DFT results

1. BaPbF2Cl2 (R-3m): PET-MAD-S 1.6 (machine-learned potential) formation energy -2.56 eV atom⁻¹
2. N2ScY (C2/m): DFT (LDA) formation energy -2.15 eV atom⁻¹
3. SSe3W2 (P3m1): rev-vdW-DF2 formation energy -0.66 eV atom⁻¹
4. Na9Pb4 (Cmcm): r2SCAN+rVV10 formation energy -0.23 eV atom⁻¹ [observed: Na9Pb4 (P63/mmc): formation enthalpy = -272 kJ/mol (298 K)]
5. Ga5PAs3Sb (R3m): DFT-PBEsol formation energy -0.26 eV atom⁻¹
6. TaNbC2 (P-6): DFT-r2SCAN formation energy -0.19 eV atom⁻¹
7. AsCoLi (P4/nmm): SevenNet-l3i5 (machine-learned potential) formation energy -0.53 eV atom⁻¹
8. Al5AuCu4 (C2/m): PET-OMat-S (machine-learned potential) formation energy -0.25 eV atom⁻¹
9. AlN4Sc2Y (Fmmm): PET-OMat-S (machine-learned potential) formation energy -1.56 eV atom⁻¹
10. AgIrMoTi (Pmm2): DFT-PBE (remark: doubtful: it includes the strain energy of another functional's geometry) formation energy -0.02 eV atom⁻¹
11. double perovskite Ba2LiO6Re: DFT (LDA) (remark: doubtful: it includes the strain energy of another functional's geometry) formation energy -2.70 eV atom⁻¹
12. HfS4Sn (Imma): MACE-MPA-0 (machine-learned potential) formation energy -0.95 eV atom⁻¹
13. MoS4W (P-6m2): rev-vdW-DF2 formation energy -1.00 eV atom⁻¹
14. AlN5Sc4 (I4/mmm): DFT-PBE formation energy -1.70 eV atom⁻¹
15. AlLuP2 (P3m1): DFT-PBEsol formation energy -0.68 eV atom⁻¹
16. CdSSeZn (P3m1): MACE-MPA-0 (machine-learned potential) formation energy -0.69 eV atom⁻¹
17. GaO3Sc (R3c): SevenNet-l3i5 (machine-learned potential) formation energy -2.65 eV atom⁻¹
18. CN2Zr3 (I4/mmm): WC (remark: doubtful: it includes the strain energy of another functional's geometry) formation energy -1.65 eV atom⁻¹
19. ScInO3 (R-3): DFT-PBEsol formation energy -2.63 eV atom⁻¹
20. K3NbO9Ta2 (P4/mmm): DFT-PBEsol formation energy -2.69 eV atom⁻¹
21. In3Ga2PAs4 (R3m): TPSS (remark: doubtful: it includes the strain energy of another functional's geometry) formation energy -0.23 eV atom⁻¹
22. Au3In (P-3m1): vdW-DF formation energy 0.02 eV atom⁻¹
23. MoS2Te2W (P-6m2): PBE+D3(BJ) formation energy -0.46 eV atom⁻¹
24. B2GaN3 (Cmcm): PET-MAD-S 1.6 (machine-learned potential) (remark: doubtful: it includes the strain energy of another functional's geometry) formation energy -0.80 eV atom⁻¹